| compound | symmetry | system | method | result |
|---|---|---|---|---|
| MgGaCrO4 | P4122 | - | Boltzmann equation in r2SCAN+U | off-diagonal share of the phonon thermal conductivity at 300 K in an r2SCAN+U BTE calculation 1.12 %; mean relative phonon linewidth at 300 K (BTE, r2SCAN+U) 0.50 % |
| La7In3N2 | Cmmm | - | r2SCAN+rVV10 | magnetic moment 0.00 μB per atom |
| TiTcSn4 | I422 | - | r2SCAN | magnetic moment 0.00 μB per atom |
| ordered Ge0.5Si0.5O2 | I-4 | - | r2SCAN | r2SCAN full-QHA average linear CTE at 300 K 5.1 ppm/K; absolute ratio of negative- to positive-Grüneisen mode contributions to thermal expansion at 300 K, calculated with r²SCAN 21 %; lowest linear thermal expansion coefficient in any direction at 300 K (r2SCAN) -5.8 ppm/K; r2SCAN linear thermal expansion coefficient (LTEC) along the direction of maximum expansion at 300 K 10.5 ppm/K |
| Cd2SnSiAs4 | I-4 | start: r²SCAN | GW (G₀W₀@r2SCAN) | theoretical band gap 0.82 eV |
| Sc7ZrN8 | Fm-3m | - | r2SCAN | theoretical band gap 0.00 eV |
| Y4AsS3 | I4/mmm | (100) surface | r2SCAN | E_surf 0.70 J/m² |
| AgHg2AlSe4 | I-42m | - | r2SCAN+rVV10 | enthalpy of formation -0.47 eV atom⁻¹ |
| ordered Hf0.75Ti0.25N | R-3m | - | PBEsol | density ρ 12.17 g/cc; E_hull (compound itself excluded from the hull) 33 meV atom⁻¹; D(EF) 0.32 per eV per atom |
| Sc6Te2S | P21/c | (110)-oriented surface | r2SCAN | E_surf 0.95 J/m² |
| Zn2WO4 | Imm2 | (100)-oriented surface | r2SCAN | E_surf 0.89 J/m² |
| Ca2PCl | R-3m | - | HSE06 | theoretical minimum vertical gap between the valence and conduction bands 2.55 eV |